Relaxed structures from a DFT study of these cases:
- a Ge dangling bond (backed by three Ge) with N in place of the Ge near the interface of SiO2 on Ge(001)
- a Ge dangling bond (backed by three Ge) near the interface of SiO2 on Ge(001)

They can include metastable forms and reference structures, such as a clean host or a free molecule. Learned potentials proposed many of the starting structures, and made any amorphous part.

A periodic cell (Ge95H3NO71Si30, charge -2), relaxed in r2SCAN:
200
Lattice="11.3532 0 0 0 11.3532 0 -0.0758 -0.4005 28.642" pbc="T T T"
O 11.244 5.701 0.388
O 5.639 11.103 0.366
Ge 9.873 10.133 0.66
Ge 6.928 6.864 0.82
Ge 10.253 4.332 0.904
Ge 6.572 1.107 1.047
Ge 1.231 6.625 1.131
Ge 4.522 9.955 1.127
Ge 2.142 1.879 1.238
N 3.453 3.246 1.463
Ge 2.916 5.029 2.106
Ge 11.215 8.491 2.123
Ge 5.129 2.704 2.235
Ge 8.385 5.399 2.157
Ge 0.094 2.734 2.316
Ge 8.408 11.288 2.26
Ge 5.651 8.257 2.398
Ge 2.87 11.22 2.437
Ge 9.888 1.315 3.641
Ge 6.87 4.031 3.565
Ge 4.091 6.773 3.605
Ge 9.806 6.976 3.559
Ge 7.11 9.746 3.726
Ge 1.3 9.774 3.656
Ge 1.385 4.157 3.83
Ge 4.233 1.201 3.938
Ge 8.399 2.705 5.022
Ge 2.747 8.32 5.026
Ge 5.594 5.51 5.077
Ge 11.231 5.599 5.074
Ge 8.487 8.326 5.128
Ge 11.283 11.227 5.089
Ge 2.751 2.666 5.224
Ge 5.687 11.119 5.209
Ge 7.083 1.263 6.548
Ge 9.815 4.143 6.478
Ge 7.014 6.924 6.513
Ge 1.33 6.969 6.525
Ge 4.155 9.718 6.526
Ge 9.894 9.777 6.53
Ge 1.317 1.255 6.582
Ge 4.214 4.102 6.563
Ge 11.257 2.735 7.912
Ge 2.762 5.532 7.938
Ge 8.437 5.537 7.947
Ge 5.597 8.334 7.931
Ge 2.773 11.193 7.945
Ge 5.634 2.675 7.966
Ge 11.304 8.383 7.979
Ge 8.481 11.196 7.959
Ge 9.885 1.302 9.348
Ge 7.011 9.772 9.343
Ge 4.189 1.255 9.376
Ge 1.346 4.11 9.37
Ge 7.042 4.116 9.388
Ge 4.191 6.938 9.371
Ge 9.857 6.954 9.386
Ge 1.361 9.812 9.402
Ge 11.289 -0.082 10.79
Ge 2.776 2.684 10.796
Ge 8.466 2.682 10.782
Ge 5.603 5.523 10.8
Ge 11.3 5.538 10.794
Ge 2.8 8.386 10.779
Ge 8.425 8.392 10.792
Ge 5.613 11.187 10.783
Ge 7.045 1.25 12.186
Ge 4.205 4.088 12.221
Ge 9.897 4.077 12.207
Ge 1.382 6.986 12.183
Ge 7.002 6.973 12.226
Ge 4.194 9.793 12.24
Ge 9.822 9.88 12.177
Ge 1.357 1.292 12.261
Ge 11.302 8.498 13.494
Ge 5.656 2.651 13.604
Ge 2.805 5.543 13.59
Ge 8.451 5.509 13.555
Ge 2.751 -0.164 13.673
Ge 8.417 -0.109 13.695
Ge 11.293 2.689 13.713
Ge 5.577 8.377 13.697
Ge 9.924 6.995 14.804
Ge 4.182 1.281 15.04
Ge 7.086 4.069 15.004
Ge 1.336 4.228 15.065
Ge 4.138 6.959 15.113
Ge 1.345 9.761 15.113
Ge 6.982 9.799 15.136
Ge 9.852 1.277 15.173
Ge 0.37 6.193 16.212
Ge 3.047 3.027 16.298
Ge 5.496 5.314 16.335
Ge 8.704 8.475 16.263
Ge 8.799 3.072 16.442
Ge 2.232 7.859 16.365
Ge 5.538 -0.1 16.524
Ge 11.024 10.917 16.515
H 9.881 4.139 16.617
O 4.229 4.208 16.912
O 9.959 9.551 16.866
O 6.63 1.006 17.383
O 2.427 2.369 17.845
O 6.472 5.696 17.793
O 10.851 6.102 17.782
O 8.265 7.681 17.778
H 2.506 8.188 17.832
O 4.601 10.458 17.84
O 8.372 2.731 18.148
O 5.692 8.1 18.146
O -0.042 -0.012 18.234
Si 6.938 7.097 18.46
Si 7.034 1.962 18.622
O 1.262 4.561 18.751
Si 5.17 9.406 18.935
O 5.867 3.006 18.984
Si 2.203 3.313 19.128
Si 0.13 5.625 19.183
O 8.946 10.644 19.339
Si 10.551 10.763 19.543
O 3.554 3.962 19.7
O 6.414 10.011 19.748
O 0.79 6.898 19.942
O 11.03 9.272 19.945
O 7.251 1.13 19.988
O 4.048 8.928 19.979
Si 5.074 3.77 20.139
O 10.379 4.919 20.115
O 7.273 7.036 20.068
Si 7.629 10.936 20.219
O 1.569 2.462 20.351
O 5.598 5.245 20.456
O 10.855 0.402 20.787
Si 0.487 8.219 20.824
O 9.544 2.647 21.234
Si 6.877 5.898 21.162
Si 9.566 4.263 21.339
O 8.056 4.806 21.289
O 1.86 8.922 21.328
Si 3.399 8.434 21.364
O 3.364 6.807 21.474
O 5.139 3.005 21.567
O 7.88 10.667 21.785
Si 10.444 1.475 21.914
Si 1.606 2.948 21.899
O 1.66 4.596 21.865
O 11.073 7.731 22.172
Si 2.67 5.734 22.483
O 0.364 2.205 22.591
O 4.201 9.102 22.6
O 2.891 2.467 22.735
O 10.301 4.64 22.735
O 6.466 6.396 22.655
Si 4.263 3.307 22.898
O 9.674 0.696 23.105
O 3.878 4.869 23.142
Si 8.182 0.09 23.174
O 7.18 1.339 23.381
O 4.87 0.18 23.514
O 1.798 6.634 23.509
Si 0.386 7.445 23.633
Si 4.344 10.056 23.906
O 5.1 2.757 24.139
O 8.337 5.421 24.139
Si 5.798 1.306 24.214
Si 9.913 5.172 24.211
Si 7.037 6.346 24.188
O 0.624 8.873 24.335
O 7.95 10.395 24.373
O 10.722 6.541 24.493
O 2.885 10.258 24.547
O 7.474 7.845 24.555
O 5.464 9.453 24.917
Si 7.064 9.283 25.151
O 10.19 4.123 25.408
O 6.112 5.715 25.375
Si 1.667 9.572 25.351
O 6.063 1.02 25.784
O 8.255 2.443 26.063
O 2.323 8.412 26.256
O 0.884 10.664 26.257
Si 9.173 3.676 26.6
H 9.576 7.919 26.632
O 7.485 9.328 26.712
Si 6.836 2.057 26.772
Si 6.51 4.985 26.801
O 5.979 3.448 26.863
O 8.145 4.915 26.923
Si 8.638 8.554 27.587
O 9.913 3.207 27.94
Si 2.443 8.323 27.868
Si 0.907 10.921 27.876
O 5.929 5.797 28.071
O 1.802 0.882 28.179
O 7.152 1.416 28.195
O 1.901 6.883 28.289
O 3.952 8.626 28.33
O 1.531 9.533 28.495
O 10.818 -0.292 28.59
O 8.014 7.489 28.609

A periodic cell (Ge95H3NO71Si30, charge -1, net moment 1 μB), relaxed in r2SCAN:
200
Lattice="11.3532 0 0 0 11.3532 0 -0.0758 -0.4005 28.642" pbc="T T T"
O 11.262 5.69 0.359
O 5.646 11.117 0.354
Ge 9.899 10.141 0.634
Ge 6.95 6.88 0.809
Ge 10.255 4.333 0.884
Ge 6.577 1.12 1.028
Ge 1.225 6.628 1.105
Ge 4.535 9.966 1.113
Ge 2.162 1.911 1.275
N 3.465 3.305 1.529
Ge 8.396 5.408 2.144
Ge 11.22 8.488 2.123
Ge 2.84 5.038 2.211
Ge 8.409 11.278 2.24
Ge 0.081 2.734 2.312
Ge 5.138 2.701 2.27
Ge 5.661 8.261 2.38
Ge 2.894 11.231 2.439
Ge 9.889 1.297 3.631
Ge 6.886 4.042 3.564
Ge 4.131 6.765 3.608
Ge 9.81 6.975 3.558
Ge 1.312 9.778 3.642
Ge 7.114 9.745 3.72
Ge 1.334 4.114 3.886
Ge 4.236 1.196 3.961
Ge 8.397 2.686 5.017
Ge 2.736 8.295 5.014
Ge 5.609 5.495 5.092
Ge 11.211 5.602 5.097
Ge 8.487 8.323 5.124
Ge 11.282 11.211 5.087
Ge 5.696 11.111 5.213
Ge 2.748 2.648 5.251
Ge 9.8 4.13 6.481
Ge 7.019 6.922 6.517
Ge 1.326 6.959 6.533
Ge 4.157 9.699 6.509
Ge 9.892 9.769 6.53
Ge 1.308 1.234 6.59
Ge 7.083 1.256 6.554
Ge 4.211 4.096 6.57
Ge 11.242 2.716 7.916
Ge 2.76 5.524 7.944
Ge 5.592 8.322 7.932
Ge 2.763 11.16 7.943
Ge 5.63 2.666 7.97
Ge 8.425 5.523 7.954
Ge 11.298 8.376 7.982
Ge 8.48 11.185 7.961
Ge 7.005 9.763 9.34
Ge 4.184 1.235 9.364
Ge 9.873 1.289 9.356
Ge 1.337 4.099 9.363
Ge 7.032 4.104 9.394
Ge 4.185 6.93 9.374
Ge 9.852 6.94 9.384
Ge 1.352 9.795 9.41
Ge 11.282 -0.094 10.792
Ge 2.764 2.663 10.784
Ge 8.456 2.671 10.787
Ge 5.597 5.516 10.8
Ge 11.291 5.522 10.794
Ge 2.793 8.371 10.784
Ge 8.417 8.378 10.788
Ge 5.603 11.173 10.782
Ge 7.033 1.238 12.186
Ge 4.195 4.073 12.206
Ge 9.889 4.064 12.207
Ge 1.374 6.97 12.181
Ge 6.996 6.962 12.226
Ge 4.187 9.781 12.241
Ge 9.813 9.865 12.173
Ge 1.348 1.279 12.26
Ge 11.292 8.482 13.491
Ge 5.64 2.637 13.602
Ge 2.793 5.522 13.585
Ge 8.445 5.499 13.554
Ge 2.745 -0.175 13.672
Ge 8.405 -0.125 13.693
Ge 11.286 2.68 13.713
Ge 5.572 8.369 13.697
Ge 9.916 6.983 14.804
Ge 4.17 1.27 15.041
Ge 7.075 4.059 14.995
Ge 1.327 4.216 15.068
Ge 4.132 6.944 15.101
Ge 1.336 9.749 15.105
Ge 6.973 9.79 15.139
Ge 9.841 1.264 15.165
Ge 0.366 6.187 16.211
Ge 3.035 3.013 16.304
Ge 5.489 5.305 16.33
Ge 8.697 8.463 16.262
Ge 8.788 3.062 16.432
Ge 2.23 7.848 16.353
Ge 5.533 -0.102 16.524
Ge 11.015 10.906 16.508
H 9.871 4.131 16.592
O 4.223 4.197 16.896
O 9.957 9.537 16.854
O 6.617 1.015 17.373
O 6.461 5.69 17.784
O 10.85 6.106 17.777
O 8.262 7.665 17.77
H 2.517 8.179 17.817
O 4.595 10.451 17.83
O 2.42 2.368 17.852
O 8.363 2.732 18.134
O 5.689 8.097 18.134
O -0.045 -0.011 18.216
Si 6.93 7.091 18.456
Si 7.025 1.965 18.619
O 1.244 4.555 18.752
Si 5.17 9.402 18.928
O 5.862 3.011 18.986
Si 2.202 3.32 19.134
Si 0.125 5.631 19.186
O 8.95 10.646 19.333
Si 10.555 10.771 19.537
O 3.554 3.991 19.674
O 6.42 10.011 19.728
O 0.789 6.905 19.939
O 11.04 9.283 19.937
O 7.25 1.13 19.979
O 4.053 8.926 19.976
Si 5.063 3.779 20.137
O 10.366 4.937 20.115
O 7.268 7.036 20.061
Si 7.631 10.936 20.21
O 1.594 2.467 20.366
O 5.596 5.248 20.462
O 10.862 0.419 20.77
Si 0.492 8.23 20.821
O 9.543 2.657 21.228
Si 6.875 5.904 21.163
Si 9.562 4.272 21.339
O 8.051 4.811 21.297
O 1.865 8.932 21.324
Si 3.403 8.44 21.364
O 3.366 6.815 21.479
O 5.107 3.008 21.562
O 7.872 10.667 21.778
Si 10.446 1.484 21.903
Si 1.609 2.959 21.914
O 1.663 4.607 21.872
O 11.078 7.752 22.173
Si 2.671 5.747 22.491
O 0.358 2.215 22.59
O 4.206 9.112 22.598
O 10.302 4.651 22.734
O 6.469 6.41 22.656
O 2.881 2.483 22.772
Si 4.256 3.32 22.907
O 9.677 0.695 23.088
Si 8.184 0.093 23.162
O 3.879 4.883 23.153
O 7.185 1.344 23.376
O 4.872 0.191 23.515
O 1.798 6.653 23.514
Si 0.387 7.465 23.635
Si 4.351 10.065 23.903
O 5.114 2.773 24.136
O 8.337 5.422 24.147
Si 5.803 1.317 24.207
Si 9.916 5.186 24.207
Si 7.042 6.355 24.185
O 0.62 8.891 24.35
O 7.959 10.403 24.368
O 10.719 6.559 24.491
O 7.488 7.851 24.557
O 2.896 10.262 24.555
O 5.473 9.461 24.914
Si 7.073 9.292 25.142
O 10.199 4.142 25.411
O 6.117 5.733 25.379
Si 1.674 9.585 25.357
O 6.065 1.034 25.781
O 8.254 2.462 26.053
O 2.318 8.415 26.262
O 0.918 10.685 26.284
Si 9.177 3.689 26.591
H 9.583 7.899 26.621
O 7.5 9.335 26.706
Si 6.836 2.075 26.761
Si 6.517 4.999 26.798
O 5.98 3.465 26.869
O 8.152 4.926 26.935
Si 8.654 8.556 27.566
O 9.912 3.201 27.933
Si 2.465 8.331 27.866
Si 0.95 10.938 27.9
O 5.943 5.815 28.075
O 1.847 0.901 28.22
O 7.158 1.441 28.192
O 1.946 6.884 28.302
O 3.978 8.635 28.318
O 1.563 9.541 28.515
O 10.866 -0.272 28.63
O 8.039 7.526 28.632

A periodic cell (Ge95H3NO71Si30), relaxed in r2SCAN:
200
Lattice="11.3532 0 0 0 11.3532 0 -0.0758 -0.4005 28.642" pbc="T T T"
O 10.986 0.138 0.026
O 11.283 5.67 0.325
O 5.649 11.129 0.34
Ge 9.921 10.143 0.605
Ge 6.971 6.892 0.791
Ge 10.255 4.331 0.858
Ge 6.578 1.133 1.004
Ge 1.228 6.618 1.073
Ge 4.55 9.971 1.099
Ge 2.171 1.929 1.318
N 3.469 3.343 1.599
Ge 8.409 5.416 2.127
Ge 11.232 8.477 2.122
Ge 8.411 11.273 2.22
Ge 0.07 2.743 2.31
Ge 5.141 2.696 2.312
Ge 2.797 5.035 2.299
Ge 5.679 8.263 2.362
Ge 2.919 11.232 2.446
Ge 9.896 1.28 3.619
Ge 6.902 4.058 3.56
Ge 4.174 6.756 3.609
Ge 9.818 6.971 3.555
Ge 1.325 9.777 3.632
Ge 7.123 9.744 3.713
Ge 1.299 4.077 3.934
Ge 4.236 1.187 3.988
Ge 8.401 2.672 5.008
Ge 2.736 8.275 5.003
Ge 5.629 5.487 5.108
Ge 11.204 5.608 5.114
Ge 8.497 8.323 5.12
Ge 11.289 11.199 5.085
Ge 5.716 11.104 5.217
Ge 2.75 2.635 5.278
Ge 9.795 4.12 6.478
Ge 7.034 6.924 6.521
Ge 1.334 6.952 6.54
Ge 4.169 9.683 6.493
Ge 9.899 9.762 6.531
Ge 1.307 1.217 6.6
Ge 7.093 1.251 6.559
Ge 4.219 4.093 6.576
Ge 11.236 2.704 7.918
Ge 2.77 5.521 7.949
Ge 5.598 8.316 7.932
Ge 2.764 11.133 7.94
Ge 5.639 2.662 7.971
Ge 8.43 5.515 7.958
Ge 11.304 8.373 7.984
Ge 8.49 11.18 7.962
Ge 7.011 9.76 9.339
Ge 4.192 1.222 9.353
Ge 9.873 1.282 9.363
Ge 1.339 4.094 9.356
Ge 7.036 4.098 9.396
Ge 4.191 6.928 9.376
Ge 9.859 6.933 9.383
Ge 1.355 9.782 9.417
Ge 11.287 -0.099 10.792
Ge 2.764 2.649 10.77
Ge 8.457 2.666 10.79
Ge 5.603 5.513 10.798
Ge 11.294 5.513 10.794
Ge 2.799 8.364 10.789
Ge 8.421 8.371 10.784
Ge 5.607 11.166 10.781
Ge 7.033 1.234 12.185
Ge 4.196 4.067 12.192
Ge 9.891 4.059 12.207
Ge 1.376 6.963 12.18
Ge 6.999 6.958 12.225
Ge 4.19 9.777 12.241
Ge 9.816 9.86 12.168
Ge 1.351 1.274 12.257
Ge 11.292 8.476 13.489
Ge 5.635 2.631 13.599
Ge 2.792 5.511 13.579
Ge 8.447 5.494 13.553
Ge 2.747 -0.179 13.669
Ge 8.405 -0.131 13.69
Ge 11.29 2.676 13.711
Ge 5.577 8.367 13.696
Ge 9.914 6.981 14.802
Ge 4.164 1.268 15.041
Ge 7.072 4.055 14.989
Ge 1.326 4.213 15.068
Ge 4.133 6.937 15.091
Ge 1.336 9.746 15.101
Ge 6.973 9.791 15.14
Ge 9.841 1.26 15.159
Ge 0.365 6.187 16.209
Ge 3.03 3.011 16.307
Ge 5.488 5.301 16.328
Ge 2.233 7.843 16.344
Ge 8.696 8.463 16.259
Ge 8.787 3.06 16.425
Ge 5.531 -0.098 16.523
Ge 11.015 10.905 16.505
H 9.87 4.129 16.576
O 9.965 9.53 16.841
O 4.221 4.196 16.888
O 6.608 1.033 17.357
O 6.465 5.692 17.772
O 10.849 6.111 17.77
O 8.26 7.668 17.763
H 2.529 8.173 17.805
O 4.595 10.452 17.822
O 2.41 2.374 17.851
O 8.363 2.73 18.124
O 5.684 8.096 18.119
O -0.04 -0.007 18.206
Si 6.926 7.094 18.449
Si 7.02 1.973 18.612
O 1.252 4.575 18.743
Si 5.174 9.402 18.92
O 5.866 3.027 18.98
Si 2.197 3.332 19.134
Si 0.125 5.642 19.183
O 8.956 10.667 19.323
Si 10.56 10.785 19.533
O 3.554 3.991 19.672
O 6.434 10.007 19.706
O 0.779 6.918 19.937
O 11.04 9.296 19.934
O 7.237 1.132 19.968
O 4.06 8.932 19.972
Si 5.065 3.788 20.135
O 10.367 4.938 20.104
O 7.266 7.044 20.052
Si 7.633 10.941 20.199
O 1.579 2.488 20.364
O 5.592 5.261 20.455
O 10.871 0.437 20.76
Si 0.492 8.245 20.82
O 9.54 2.665 21.225
Si 6.873 5.912 21.155
Si 9.561 4.28 21.331
O 8.05 4.821 21.289
O 1.869 8.945 21.315
Si 3.404 8.448 21.359
O 3.364 6.824 21.475
O 5.114 3.022 21.561
O 7.869 10.675 21.768
Si 10.449 1.496 21.898
Si 1.605 2.975 21.913
O 1.66 4.623 21.875
O 11.082 7.777 22.178
Si 2.671 5.761 22.494
O 0.356 2.23 22.592
O 6.471 6.42 22.65
O 4.207 9.118 22.595
O 10.302 4.665 22.724
O 2.882 2.495 22.761
Si 4.257 3.333 22.902
O 9.68 0.7 23.079
Si 8.186 0.102 23.151
O 3.879 4.896 23.154
O 7.187 1.352 23.373
O 4.873 0.197 23.508
O 1.801 6.674 23.517
Si 0.389 7.483 23.637
Si 4.356 10.071 23.896
O 5.112 2.781 24.133
O 8.338 5.426 24.148
Si 5.801 1.326 24.197
Si 9.92 5.199 24.197
Si 7.046 6.364 24.175
O 0.615 8.905 24.371
O 7.965 10.413 24.361
O 10.719 6.572 24.488
O 7.498 7.857 24.553
O 2.904 10.267 24.559
O 5.479 9.469 24.911
Si 7.08 9.3 25.127
O 10.204 4.155 25.405
O 6.122 5.748 25.377
Si 1.683 9.598 25.361
O 6.061 1.045 25.776
O 8.249 2.475 26.041
O 2.322 8.42 26.266
O 0.953 10.704 26.31
Si 9.177 3.698 26.575
H 9.599 7.882 26.605
Si 6.83 2.092 26.744
O 7.516 9.339 26.696
Si 6.521 5.012 26.788
O 5.977 3.482 26.869
O 8.156 4.934 26.94
Si 8.67 8.552 27.538
O 9.909 3.193 27.919
Si 2.49 8.337 27.861
Si 0.992 10.952 27.922
O 5.954 5.831 28.072
O 7.156 1.467 28.184
O 1.884 0.919 28.264
O 1.988 6.883 28.308
O 4.005 8.639 28.307
O 1.597 9.545 28.532
O 8.066 7.547 28.638

A periodic cell (Ge95H3NO71Si30, charge +1, net moment 1 μB), relaxed in r2SCAN:
200
Lattice="11.3532 0 0 0 11.3532 0 -0.0758 -0.4005 28.642" pbc="T T T"
O 10.997 0.133 0.031
O 8.139 7.96 0.008
O 11.287 5.656 0.324
O 5.635 11.126 0.332
Ge 9.928 10.135 0.583
Ge 10.255 4.32 0.848
Ge 6.97 6.889 0.779
Ge 6.579 1.122 0.987
Ge 1.232 6.613 1.055
Ge 4.549 9.96 1.09
Ge 2.178 1.925 1.305
N 3.476 3.34 1.592
Ge 8.41 5.416 2.126
Ge 11.233 8.47 2.107
Ge 8.413 11.258 2.205
Ge 0.068 2.728 2.309
Ge 5.145 2.688 2.303
Ge 2.8 5.03 2.287
Ge 5.682 8.252 2.366
Ge 2.916 11.222 2.445
Ge 6.902 4.056 3.549
Ge 9.821 6.967 3.544
Ge 9.891 1.267 3.608
Ge 4.174 6.747 3.602
Ge 1.322 9.766 3.623
Ge 7.126 9.737 3.703
Ge 1.298 4.072 3.919
Ge 4.236 1.179 3.977
Ge 8.399 2.666 5.004
Ge 2.738 8.267 5.003
Ge 5.626 5.476 5.109
Ge 11.202 5.601 5.112
Ge 8.499 8.314 5.12
Ge 11.287 11.19 5.083
Ge 5.715 11.094 5.216
Ge 2.752 2.631 5.274
Ge 9.795 4.112 6.471
Ge 1.332 6.945 6.533
Ge 7.034 6.914 6.512
Ge 4.171 9.674 6.487
Ge 9.898 9.756 6.525
Ge 1.309 1.211 6.589
Ge 7.091 1.245 6.551
Ge 4.217 4.085 6.574
Ge 11.236 2.697 7.921
Ge 5.6 8.307 7.937
Ge 2.767 11.126 7.942
Ge 5.639 2.653 7.975
Ge 2.768 5.515 7.953
Ge 8.431 5.506 7.962
Ge 11.303 8.365 7.987
Ge 8.488 11.174 7.965
Ge 7.011 9.753 9.336
Ge 4.191 1.215 9.352
Ge 9.873 1.274 9.36
Ge 1.34 4.085 9.353
Ge 7.035 4.091 9.395
Ge 4.192 6.919 9.374
Ge 9.858 6.927 9.381
Ge 1.355 9.776 9.412
Ge 11.286 -0.108 10.8
Ge 2.765 2.643 10.78
Ge 8.46 2.661 10.799
Ge 5.603 5.506 10.808
Ge 11.297 5.507 10.8
Ge 2.799 8.357 10.795
Ge 8.42 8.364 10.794
Ge 5.607 11.159 10.792
Ge 7.037 1.228 12.187
Ge 4.198 4.058 12.197
Ge 9.896 4.055 12.209
Ge 1.379 6.955 12.181
Ge 6.997 6.952 12.229
Ge 4.189 9.768 12.243
Ge 9.816 9.853 12.172
Ge 1.35 1.266 12.261
Ge 11.294 8.467 13.502
Ge 5.637 2.622 13.615
Ge 2.796 5.505 13.594
Ge 8.448 5.486 13.564
Ge 2.748 -0.185 13.68
Ge 8.409 -0.135 13.706
Ge 11.291 2.671 13.723
Ge 5.577 8.361 13.709
Ge 9.918 6.97 14.808
Ge 4.167 1.256 15.048
Ge 7.081 4.042 14.995
Ge 1.328 4.208 15.075
Ge 4.136 6.932 15.102
Ge 1.34 9.737 15.107
Ge 6.976 9.786 15.145
Ge 9.843 1.259 15.169
Ge 0.368 6.18 16.228
Ge 3.033 3.001 16.324
Ge 5.499 5.294 16.338
Ge 8.699 8.454 16.272
Ge 8.79 3.057 16.45
Ge 2.239 7.84 16.363
Ge 5.535 -0.106 16.539
Ge 11.021 10.902 16.518
H 9.873 4.126 16.599
O 9.965 9.529 16.833
O 4.23 4.185 16.878
O 6.606 1.036 17.357
O 6.484 5.678 17.773
O 10.842 6.101 17.776
O 8.268 7.662 17.773
H 2.537 8.178 17.82
O 4.601 10.431 17.822
O 2.411 2.366 17.861
O 8.357 2.725 18.139
O 5.69 8.075 18.124
O -0.03 -0.012 18.211
Si 6.936 7.081 18.462
Si 7.01 1.968 18.626
O 1.22 4.543 18.75
Si 5.183 9.384 18.926
O 5.854 3.022 18.983
Si 2.196 3.326 19.147
Si 0.112 5.628 19.196
O 8.965 10.676 19.32
Si 10.568 10.78 19.542
O 3.55 4.021 19.642
O 6.45 9.989 19.696
O 0.778 6.906 19.936
O 11.04 9.285 19.926
O 7.224 1.119 19.973
O 4.065 8.92 19.973
Si 5.05 3.794 20.133
O 10.343 4.94 20.111
O 7.282 7.026 20.059
Si 7.639 10.932 20.201
O 1.617 2.471 20.387
O 5.591 5.261 20.453
O 10.887 0.429 20.766
Si 0.493 8.236 20.818
O 9.545 2.651 21.226
Si 6.874 5.899 21.164
Si 9.552 4.265 21.341
O 8.037 4.794 21.303
O 1.87 8.939 21.307
Si 3.405 8.442 21.361
O 3.364 6.819 21.479
O 5.077 3.021 21.553
O 7.878 10.661 21.767
Si 10.456 1.486 21.904
Si 1.614 2.967 21.936
O 1.667 4.616 21.88
O 11.082 7.772 22.175
Si 2.672 5.759 22.501
O 0.357 2.225 22.6
O 4.206 9.118 22.593
O 10.297 4.656 22.729
O 6.469 6.412 22.654
O 2.877 2.498 22.809
Si 4.254 3.336 22.916
Si 8.194 0.089 23.15
O 9.688 0.683 23.08
O 3.882 4.9 23.167
O 7.198 1.342 23.365
O 4.875 0.202 23.498
O 1.799 6.672 23.52
Si 0.386 7.481 23.636
Si 4.354 10.078 23.889
O 5.139 2.787 24.127
Si 5.811 1.324 24.186
Si 9.919 5.197 24.2
O 8.336 5.422 24.158
Si 7.041 6.356 24.18
O 0.612 8.904 24.369
O 7.966 10.403 24.361
O 10.715 6.572 24.487
O 2.9 10.279 24.548
O 7.484 7.85 24.563
O 5.472 9.476 24.91
Si 7.07 9.298 25.125
Si 1.684 9.602 25.349
O 10.206 4.157 25.412
O 6.116 5.734 25.38
O 6.063 1.038 25.767
O 8.248 2.474 26.034
O 2.335 8.429 26.255
O 0.952 10.702 26.306
Si 9.175 3.694 26.571
H 9.585 7.857 26.596
Si 6.831 2.083 26.735
O 7.508 9.336 26.697
Si 6.518 5 26.787
O 5.976 3.47 26.879
O 8.153 4.927 26.951
Si 8.663 8.542 27.523
Si 2.493 8.332 27.848
O 9.903 3.18 27.918
Si 0.999 10.948 27.914
O 5.95 5.824 28.072
O 7.164 1.45 28.174
O 1.89 0.918 28.258
O 1.973 6.879 28.286
O 4.008 8.608 28.315
O 1.612 9.546 28.528
